DFT results

ωB97M-V//ωB97X-D3(BJ) run on gaseous Rh(SiH3)(CO)2, name: dicarbonyl(silyl)rhodium (remark: not checked against measurements) finished: IE_v = 8.04 eV, adiabatic ionization potential = 7.72 eV, EA_vert = 1.21 eV, adiabatic electron affinity (EA_a) = 1.50 eV, negative-ion vertical detachment energy = 1.79 eV
rev-vdW-DF2 on r²SCAN+rVV10 geometries run on one HF molecule on free-standing monolayer h-BN with a ten-atom hole (two fused rings) whose 8 rim atoms each carry one H, the relaxed defect's two sides differ, and one is called the upper (remark: r2SCAN+rVV10 missed its lab check on the few such cases measured) finished: adsorption energy (in its physisorption well on the upper side, negative if bound) = -0.310 eV
collision-limit rate theory on ωB97M-V//ωB97X-D3(BJ) run on gas-phase protolysis Co(tmeda)Cl2 + CH3OH → Co(tmeda)(CH3O)Cl + HCl, tmeda: tetramethylethylenediamine (remark: this method missed its lab check on rates; no saddle was found, and the real rate may be far lower) finished: upper limit to log10 of the reaction efficiency k/k_coll at 100 °C (high-pressure limit) = -13.9, upper limit to log10 of the reaction efficiency k/k_coll at 200 °C (high-pressure limit) = -11.1, upper limit to log10 of the reaction efficiency k/k_coll at 300 °C (high-pressure limit) = -9.3, upper limit to log10 of the reaction efficiency k/k_coll at 400 °C (high-pressure limit) = -8.0
RPBE//rev-vdW-DF2 run on adsorbed B atom on W(110) (remark: the same calculation in rev-vdW-DF2 missed its lab check) finished: formation energy (reference species: BH3(g), H2(g)) = -1.02 eV
PBEsol ΔSCF on r²SCAN+rVV10 geometries run on β-Si3N4(0001) termination carrying 6.0 NH2 + 6.0 NH per nm², O atom (bonded to C; accepting an H bond from N, accepting an H bond from O) of intact adsorbed hexafluoroacetylacetone (enol), surface coverage 0.67 nm⁻² (remark: its lab check passed, but had no case like this; at best metastable, as a reacted form is lower) finished: O 1s binding energy (referenced to the vacuum level of the adsorbate-free surface, calibrated to one measured line) = 534.61 eV
RPBE run on oxygen interstitial at the 40.5° asymmetric Σ23 grain boundary (5 -14 3)/(-5 -13 6) in body-centered cubic molybdenum, number 27 of 86 candidate sites, most stable first, ranked by a machine-learned force field, solute areal density 0.66 nm⁻² (remark: not checked against measurements) finished: impurity segregation energy from the most stable site in the molybdenum bulk (negative if the impurity is bound) = -1.88 eV
r²SCAN+rVV10 run on monoclinic P21/c ZrO2 co-doped with Sc (3.12%) and Nb (3.12%) on the cation sublattice, zero pressure, one Zr30ScNbO64 SQS finished: average clamped static dielectric constant = 20.1, minimum principal static dielectric constant (clamped, constant strain) = 16.3, second-largest principal static permittivity at constant strain = 21.2, largest eigenvalue of the static dielectric tensor at fixed strain = 22.9
HSE06 (relaxed in HSE06) run on F at an interstitial site in amorphous In-Ga-Zn oxide (In:Ga:Zn = 3:1:1 at. ratio), site occupied as fluoride at defect charge -1, In cations 2.23, 2.34 and 2.53 Å from F, electron chemical potential at the CBM, ½F2 reference state (remark: a learned potential made the glass; not checked against measurements; one site in one model) finished: formation energy of the defect in the -1 charge state = -2.91 eV
optB88-vdW//rev-vdW-DF2 run on the reaction AlH* → Al* + H* on Co(0001) (remark: the same calculation in rev-vdW-DF2 missed its lab check; the saddle is mainly another motion than the bond's breaking) finished: activation barrier relative to the adsorbed reactant = 0.67 eV
LC-ωPBE-D3(BJ)/SMD//B3LYP-D4 run on aqueous cleavage of the Si-O bond of Si(CH=CH2)(OH)2-OSiH3 (a cluster model of a low-k film or a silane's monolayer) by H3PO4, extra explicit waters: 3, etchant: 1 M, mechanism: associative (remark: this method missed its lab check; the change with temperature is unreliable) finished: log10 of the per-bond transition state theory rate in s⁻¹ at 80 °C in 1 M etchant = -1.0, log10 of the per-bond transition state theory rate in s⁻¹ at 160 °C in 1 M etchant = -0.6
HSE06-D3(BJ)//r²SCAN+rVV10 run on amorphous Al2O3 with 7.2 OH per nm², full inhibitor layer of (dimethylamino)dimethyl(3,3,3-trifluoropropyl)silane (bound by SiMe2(C2H4CF3)(NMe2) + H* → SiC5H10F3* + C2H7N), 1.11 nm² cell, 1.8 molecules per nm² (remark: r2SCAN+rVV10 missed its lab check on layers' densities and losses; one patch of a glass that a learned potential made; the slab has a lower form) finished: mean ΔE_rxn per molecule = -1.35 eV, re-adsorption reaction energy of the least strongly bound molecule = -1.38 eV
binary-encounter-Bethe (BEB) theory on Hartree-Fock orbitals with an ωB97M-V threshold run on gaseous IrO2Cl2, name: dichlorodioxoiridium (remark: not checked against measurements; its ionization threshold is unsure; Hartree-Fock's electronic state may differ from DFT's) finished: total cross section for ionization by electron impact at 12 eV = 0.105 Å², total cross section for ionization by electron impact at 15 eV = 0.974 Å², total cross section for ionization by electron impact at 20 eV = 3.34 Å², total cross section for ionization by electron impact at 30 eV = 7.30 Å², total cross section for ionization by electron impact at 50 eV = 11.0 Å², total cross section for ionization by electron impact at 70 eV = 12.0 Å²
PBE0-D3(BJ)/SMD//B3LYP-D4 with no outer waters run on aqueous conversion of [ScF5(H2O)]²⁻ (octahedral, singlet) to [ScF5]²⁻ (trigonal bipyramidal, singlet), stoichiometry completed with H₂O(l) (remark: not checked against measurements) finished: change in standard Gibbs free energy at 25 °C = -4.3 kJ mol⁻¹
DFT-r2SCAN run on amorphous 3:1:2 indium-gallium-zinc oxide, In atom (with a share of the trapped electrons; neighbours O at 2.18, 2.21, 2.27, 2.29 and 2.33 Å; nearest metal In at 2.88 Å; 3.69 Å from the defect) at interstitial H (charge -1; as a hydroxyl; nearest metals Zn at 2.3 Å, Zn at 2.5 Å, In at 2.8 Å, In at 2.8 Å and Zn at 2.9 Å) (remark: not checked against measurements; a learned potential made the glass; it may ionize in a larger cell; metals trap two of the electrons, and in HSE06 such forms are almost never as stable as charge +1; without the cell's charged background, about 0.2 eV higher per unit of positive charge; with the core hole its sign may differ) finished: initial-state In 1s core-level binding energy shift relative to the In average in the defect-free film = -0.06 eV, In 1s binding energy shift in the initial-state approximation, relative to the same atom without the defect = -0.08 eV
r²SCAN on HSE06 geometries run on diamond cubic Si in Fd-3m, interstitial Y, charge 0, spin 3/2, about Td symmetry, nucleus: Si with 4 Si at 2.30 to 2.35 Å, 4.86 Å from the atom with the most spin, mean of 4 alike (remark: the ground state is unsure; probably depends on the cell's size) finished: atomic spin population (Voronoi partitioning) = 0.011 electrons
rev-vdW-DF2 run on surface step HI* + O* → OH* + I* over Al/Rh-terminated RhAl(110) (remark: not checked against measurements) finished: reaction energy E_rxn, non-interacting separate adsorbates = -1.47 eV